First-principles data

Crystal & Space group & Case & Functional & Result \\
\hline
ordered Cd$_{0.5}$Zn$_{0.5}$Te & P$\bar{4}$m2 & - & r2SCAN + SOC & SO split-off energy 0.84 eV; SOC-induced valence-band spin splitting 0.00 meV; conduction-band spin splitting Δ$_{c}$ 0.00 meV \\
Cu$_{3}$GeSe$_{2}$S$_{2}$ & Fmm2 & - & DFT-r2SCAN & C$_{44}$ 42.2 GPa; C$_{55}$ 42.1 GPa; C$_{66}$ 17.6 GPa \\
Sc$_{4}$InS$_{2}$ & Cmcm & - & DFT-r2SCAN & R(450 nm) 40 %; R(550 nm) 49 %; R(633 nm) 50 %; R(650 nm) 50 % \\
KCaYCl6 & P-31c & - & r2SCAN+rVV10 & calculated minimum vertical gap between the valence and conduction bands 5.82 eV \\
MnBAsO & Pmc2$_{1}$ & - & DFT-r2SCAN & log-log slope of magnetic moment versus volume 0.23; modulus of hydrostatic compression 53.7 GPa \\
AgGaSiO$_{4}$ & I$\bar{4}$ & - & DFT-HSE06 & calculated minimum vertical gap between the valence and conduction bands 4.09 eV; bandgap calculated with spin–orbit coupling (SOC) 3.52 eV \\
Cs$_{2}$HgSiF$_{6}$ & Fm$\bar{3}$m & - & r2SCAN + SOC & SOC-induced valence-band spin splitting 0.00 meV; valence-band spin-splitting constant 0.00 eV Å; conduction-band spin splitting Δ$_{c}$ 0.00 meV; k-linear conduction-band spin-splitting coefficient 0.00 eV Å \\
NaYbNiWO6 & P21 & - & r2SCAN+U & hole effective mass m$_{h}$* at 5° from the (001) normal 3.8 m0; hole effective mass along b 10 m0; hole effective mass m$_{h}$* at 5° from [100] 14 m0 \\
Sr3TaO6 & C2/m & - & DFT-r2SCAN & E$_{form}$ -2.97 eV per atom \\
SrCu$_{7}$Zn$_{5}$ & Imm2 & - & DFT-r2SCAN & ε″ (interband, 3 eV) 7.7; ε″ (interband, 5 eV) 4.9 \\
ordered Sr$_{0.2}$Ca$_{0.8}$Se & C2/m & - & r2SCAN+rVV10 & C$_{46}$ -8.8 GPa \\
CeHfV$_{2}$O$_{6}$ & P1 & - & r2SCAN+U & E_above_hull 73 meV per atom; density 7.00 g/cm3 \\
lanthanum iron silver nitride (La2FeAgN) & P4/mmm & - & DFT-r2SCAN & avg. Im ε$_{inter}$ for λ from 800 to 2500 nm 28 \\
SrV$_{6}$O$_{11}$ & Cc & - & r2SCAN+U & average electron effective mass 3.60 m0 \\
Ag$_{5}$Br$_{5}$Cl$_{2}$ & P$\bar{1}$ & - & r2SCAN+rVV10 & average volume per atom 24.4 Å³/atom \\
UBi (uranium monobismuthide) & R$\bar{3}$m & - & r2SCAN+rVV10 & U-site μ$_{spin}$ magnitude (incl. SOC) 2.58 Bohr magnetons; spin contribution to the total magnetic moment with SOC 2.83 μB per formula unit \\
M-neodymium tantalate & - & - & DFT-r2SCAN & C$_{11}$ 257 GPa; C$_{12}$ 70.8 GPa; C$_{13}$ 127 GPa; C$_{22}$ 215 GPa; C$_{23}$ 108 GPa; C$_{33}$ 281 GPa \\
Sc2Ti2CSb2 & I4/mmm & 121Sb Mössbauer spectrum & DFT-r2SCAN & δ$_{IS}$ (Sb, rel. to InSb) 1.89 mm/s; signed quadrupole coupling constant (QCC) of Sb 0.29 mm/s; Sb-site V$_{zz}$ -0.65 ×10²¹ V/m²; Sb-site field-gradient asymmetry parameter 0.62 \\
Sr$_{4}$Mg$_{3}$Zn$_{2}$ & C2/m & - & DFT-r2SCAN & L* (CIELAB colour) 86; CIELAB a* (+ red, − green) 0.00; CIELAB b* (+ yellow, − blue) 6; C*$_{ab}$ 6 \\
Y$_{3}$N$_{2}$S & P$\bar{3}$m1 & - & DFT-r2SCAN & N-site V$_{zz}$ 0.32 ×10²¹ V/m²; N-site field-gradient asymmetry parameter 0.00; unsigned quadrupole coupling constant (QCC) of N 0.157 MHz; highest N NQR frequency 0.118 MHz; S-site V$_{zz}$ 2.24 ×10²¹ V/m²; S-site field-gradient asymmetry parameter 0.00 \\
Pd$_{4}$PtIn & Cmmm & - & DFT-r2SCAN & R(450 nm) 58 %; R(550 nm) 63 %; R(633 nm) 67 %; R(650 nm) 67 % \\
CoIrO$_{4}$ & Cmmm & - & DFT-r2SCAN & T$_{C}$ 471 K; T$_{ord}$ (mean field) 592 K; paramagnetic Curie temperature θ$_{p}$ 592 K; magnon bandwidth 212 meV \\
DyAl$_{3}$ & R$\bar{3}$m & - & DFT-r2SCAN & avg. Bader charge (Dy) 1.19 e; avg. Bader charge (Al) -0.40 e \\
Fr$_{3}$Ca$_{2}$I$_{7}$ & I4/mmm & - & r2SCAN+rVV10 & average volume per atom 48.6 Å³/atom \\